Al(CH$_3$)$_3$ on (CH$_3$)$_3$CN/Mo(110) at a precoverage of 2.9 (CH$_3$)$_3$CN/nm², periodic surface cell of 1.75 square nanometres; rev-vdW-DF2 (remark: an adsorbed state may be short-lived); shortest adsorbate-to-substrate Al–Mo bond distance: 2.73 Å; shortest adsorbate-to-substrate C–Mo bond distance: 2.46 Å; shortest adsorbate-to-substrate H–Mo bond distance: 2.14 Å; length of the longest Al-C bond within the adsorbed species: 2.06 Å